The etch step (*Ge)2(*GeH)GeF + HCl(g) → (*Ge)(*GeH)GeClF + *GeH (HCl breaking the Ge-Ge back bond) on dimerized Ge(100)-(2×1) with one terminal Ge-H bond per dimer atom (simulation box with 1.28 nm² in-plane area) was studied in r2SCAN+rVV10, where its Ge-Cl distance at the transition state (a bond that the reaction forms) equals 2.92 Å, its Ge-H distance at the transition state (a bond that the reaction forms) equals 1.73 Å, its scissile Cl–H bond length in the transition structure equals 1.94 Å, its TS bond distance of the Ge–Ge bond cleaved in the reaction equals 2.91 Å and its lower-bound value of the transition structure's imaginary frequency equals 363 cm-1.
Within CCSD(T)//PBE0-D3(BJ), the gas-phase reaction InEt2(hmds) → InHEt(hmds) + C2H4 (hmds: bis(trimethylsilyl)amido) (remark: not checked against measurements) is found to have a ΔH‡ (298 K), one step of 178.4 kJ/mol.
wurtzite AlN with Zn on 16.7% of the cation sites and Hf on 16.7% of the cation sites ((0001) film at -2% biaxial strain, one quasi-random Al32Zn8Hf8N48 cell) was studied in DFT (LDA) (remark: the same calculation in r2SCAN+rVV10 missed its lab check), where its thickness-mode electromechanical coupling coefficient kt² equals 8.8 %.
The fluorine-magnesium pair (F_i–Mg_Zn) in indium gallium zinc oxide in P2/m (Ga and Zn ordered in rows, charge 0, spin 1/2, about C1 symmetry, nucleus: O with 1 Ga at 1.81 Å, 1 Zn at 2.08 Å and 1 Mg at 2.18 Å, with the most spin) was studied in r2SCAN on HSE06 geometries (remark: a lower, rearranged state exists), where its quadrupolar coupling constant χ of oxygen-17 equals -8.52 MHz and its local spin population from Voronoi analysis equals 0.576 electrons.
The reaction Mo(CO)6 → Mo(CO)5* + CO on dimerized Si(100)-(2×1) surface saturated with one H atom per dimer atom (1.18 nm² of surface per supercell) was studied in r2SCAN+rVV10 (remark: this method missed its lab check on barriers), where its surface reaction barrier starting from the adsorbed state equals 1.44 eV and its transition-state energy relative to the separated reactants equals 1.03 eV.
Within DFT-HSE06, ruthenium in an interstitial position (Ru_i) in monoclinic hafnium(IV) oxide in P21/c (charge -1, spin 1/2, about C1 symmetry, nucleus: O with 1 Ru at 2.11 Å and 4 Hf at 2.13 to 2.35 Å, 2.11 Å from the atom with the most spin) (remark: this charge is never the stable one) is found to have a ¹⁷O A-tensor eigenvalue of smallest magnitude of -8.13 MHz, an intermediate-magnitude principal value of the ¹⁷O hyperfine tensor of -8.44 MHz, a ¹⁷O HFC principal value Aii (greatest in magnitude) of -10.8 MHz and a core-polarisation term of the isotropic ¹⁷O HFCC of -0.17 MHz.
A Zn atom (bonded to 4 O; 3.68 Å from the defect) at an O vacancy (charge 0; the missing O was bonded to 3 In; nearest metals In at 1.6 Å, In at 2.0 Å, In at 2.3 Å, In at 3.6 Å and In at 3.6 Å) in amorphous In-Zn oxide (In:Zn = 2:1) was studied in HSE06 on r2SCAN geometries (remark: such values missed their lab check; a learned potential made the glass; it may ionize in a larger cell), where its electric quadrupole interaction constant C_Q(⁶⁷Zn) equals 25.0 MHz.
Within scalar-relativistic Hartree-Fock, a single gas-phase pair of neutral Ga and Pt atoms (b = 0 trajectory on the lowest electronic state found, as a function of relative translational energy) (remark: not checked against measurements; lacks spin-orbit coupling, which matters here) is found to have a minimum internuclear distance at a collision energy of 1 eV of 1.872 Å, a minimum internuclear distance at a collision energy of 3 eV of 1.784 Å, a minimum internuclear distance at a collision energy of 10 eV of 1.603 Å, a minimum internuclear distance at a collision energy of 30 eV of 1.395 Å and a minimum internuclear distance at a collision energy of 100 eV of 1.140 Å.